Calculated properties

Al4In2P3Sb3 (P3m1, #156)
functional: SCAN+rVV10
formation energy per atom: -0.30 eV per atom

HfZr2N3 (P21/m)
functional: HSE06
formation energy per atom: -1.83 eV per atom

Au5In (P2/m)
functional: r2SCAN+D3(BJ)+SOC
remark: doubtful: it includes the strain energy of another functional's geometry
formation energy per atom: -0.09 eV per atom

K2HfF6 (P-62m)
functional: PBEsol
formation energy per atom: -3.38 eV per atom

Hf3Pt6Ti (Amm2, #38)
functional: LDA
remark: doubtful: it includes the strain energy of another functional's geometry
formation energy per atom: -1.07 eV per atom

N5Sc4Ta (Immm, #71)
functional: PBEsol
formation energy per atom: -1.99 eV per atom

Cu2Lu3MgRh3 (Amm2, #38)
functional: PBEsol
formation energy per atom: -0.53 eV per atom

AlIrNiY2 (Imm2, #44)
functional: HSE06
remark: doubtful: it includes the strain energy of another functional's geometry
formation energy per atom: -0.82 eV per atom

YAl5N6 (P2/m)
functional: PBEsol
formation energy per atom: -1.31 eV per atom

SiSn (I213, #199)
functional: LDA
remark: doubtful: it includes the strain energy of another functional's geometry
formation energy per atom: 0.29 eV per atom

BaCuZn2 (R-3m)
functional: PET-OMAD-S (machine-learned potential)
formation energy per atom: -0.13 eV per atom

Al2Ti (Pmmn, #59)
functional: OFR2
remark: doubtful: it includes the strain energy of another functional's geometry
formation energy per atom: -0.20 eV per atom